Computed values

Crystal  Symmetry  Functional  Result
Sc-Cu-Ga compound Sc3Cu4Ga7  C2/m  r2SCAN meta-GGA  d_NN(Cu–Ga) 2.35 Å; shortest Cu–Cu distance 2.50 Å; shortest Ga–Ga distance 2.53 Å; d_NN(Sc–Cu) 2.87 Å; d_NN(Sc–Ga) 2.90 Å
Ta-Fe-Ga compound Ta2FeGa3  P63/mmc  r2SCAN meta-GGA  d_NN(Fe–Ga) 2.48 Å; d_NN(Ta–Ga) 2.90 Å
strontium copper silicide (Sr3Cu4Si4)  Immm  r2SCAN meta-GGA  shortest Si–Si distance 2.39 Å; d_NN(Cu–Si) 2.41 Å; d_NN(Sr–Cu) 3.17 Å
palladium zinc selenide (Pd8ZnSe2)  Cm  r2SCAN meta-GGA  d_NN(Pd–Se) 2.51 Å; d_NN(Pd–Zn) 2.54 Å
bismuth indium chromium oxide (Bi2InCrO6)  P21/c  r2SCAN+U  d_NN(Cr–O) 2.01 Å; d_NN(In–O) 2.17 Å; d_NN(Bi–O) 2.23 Å
lead platinum oxide (PbPt2O4)  P-1  r2SCAN meta-GGA  d_NN(Pt–O) 1.98 Å; d_NN(Pb–O) 2.40 Å
Co6OF11  Cm  r2SCAN+U  d_NN(Co–O) 1.74 Å; d_NN(Co–F) 1.98 Å
HfNb2  I4/mmm  r2SCAN meta-GGA  shortest Nb–Nb distance 2.77 Å; d_NN(Hf–Nb) 3.02 Å
NaLiNpO4  Imma  r2SCAN meta-GGA  d_NN(Np–O) 1.88 Å; d_NN(Li–O) 2.04 Å; d_NN(Na–O) 2.24 Å
Y6Sb5Se  C2/m  r2SCAN+rVV10  d_NN(Y–Se) 3.02 Å; d_NN(Y–Sb) 3.06 Å
CsBaPO4  P21/m  r2SCAN meta-GGA  d_NN(P–O) 1.54 Å; d_NN(Ba–O) 2.70 Å; d_NN(Cs–O) 3.05 Å
Sr2GeBr6  P21/c  r2SCAN+rVV10  d_NN(Ge–Br) 2.76 Å; d_NN(Sr–Br) 3.05 Å
NiGeSbO6  P-31c  r2SCAN+U  d_NN(Ge–O) 1.90 Å; d_NN(Sb–O) 1.99 Å; d_NN(Ni–O) 2.09 Å
Hf4AlGe  P4/mcc  r2SCAN meta-GGA  shortest Al–Al distance 2.64 Å; shortest Ge–Ge distance 2.64 Å; d_NN(Hf–Ge) 2.84 Å
calcium lead bromide (CaPbBr4)  P2/m  r2SCAN+rVV10  d_NN(Ca–Br) 2.90 Å; d_NN(Pb–Br) 3.03 Å
aluminum plutonium fluoride (AlPuF6)  Fm-3m  r2SCAN meta-GGA  d_NN(Al–F) 1.81 Å; d_NN(Pu–F) 2.29 Å
SiO2  Cm  r2SCAN meta-GGA  d_NN(Si–O) 1.60 Å
NaUI4Br2  C2  r2SCAN+U  d_NN(U–Br) 2.70 Å; d_NN(U–I) 2.93 Å; d_NN(Na–Br) 3.04 Å
Sr-Pt-In compound SrPt2In3  Cmcm  r2SCAN meta-GGA  d_NN(Pt–In) 2.72 Å; d_NN(Sr–Pt) 3.38 Å
Mn-Rh compound Mn2Rh  Pnma  r2SCAN meta-GGA  d_NN(Mn–Rh) 2.63 Å
lithium strontium rhodium hydride (LiSr4Rh3H12)  Im-3m  r2SCAN meta-GGA  d_NN(Rh–H) 1.75 Å; d_NN(Li–H) 2.04 Å; d_NN(Sr–H) 2.68 Å
lithium silver plutonium chloride (LiAgPuCl6)  P-31c  r2SCAN+rVV10  d_NN(Li–Cl) 2.55 Å; d_NN(Pu–Cl) 2.61 Å; d_NN(Ag–Cl) 2.72 Å
Bi4SbS7  Cm  r2SCAN+rVV10  d_NN(Sb–S) 2.55 Å; d_NN(Bi–S) 2.72 Å
hafnium nickel tin germanide (Hf2Ni2SnGe)  Pm  r2SCAN meta-GGA  d_NN(Hf–Ni) 2.48 Å; d_NN(Ni–Ge) 2.50 Å; d_NN(Ni–Sn) 2.57 Å
Na2ZrMo3O12  C2/c  r2SCAN meta-GGA  d_NN(Mo–O) 1.71 Å; d_NN(Zr–O) 2.15 Å; d_NN(Na–O) 2.41 Å
Sm-Ir-In compound SmIrIn  P-62m  r2SCAN meta-GGA  d_NN(Ir–In) 2.77 Å; d_NN(Sm–Ir) 3.04 Å
FrHPO3F  P-1  r2SCAN meta-GGA  d_NN(H–O) 1.02 Å; d_NN(P–O) 1.48 Å; d_NN(P–F) 1.59 Å; d_NN(Fr–O) 3.11 Å
Tl2(SeH)Cl  P21/m  r2SCAN+rVV10  d_NN(H–Se) 1.47 Å; d_NN(Tl–Cl) 2.93 Å; d_NN(Tl–Se) 3.21 Å
Cu2CrTi3(PO4)6  P1  r2SCAN+U  d_NN(P–O) 1.50 Å; d_NN(Ti–O) 1.88 Å; d_NN(Cr–O) 1.93 Å; d_NN(Cu–O) 2.11 Å
Sr6Ge2NS  P21/c  r2SCAN+rVV10  d_NN(Sr–N) 2.59 Å; d_NN(Sr–S) 2.91 Å; d_NN(Sr–Ge) 3.20 Å
K5CoO2Se  P4/mmm  r2SCAN+rVV10  d_NN(Co–O) 1.73 Å; d_NN(K–O) 2.61 Å; d_NN(K–Se) 3.48 Å
magnesium aluminum oxide (MgAl2O4)  P3m1  r2SCAN meta-GGA  d_NN(Al–O) 1.81 Å; d_NN(Mg–O) 1.91 Å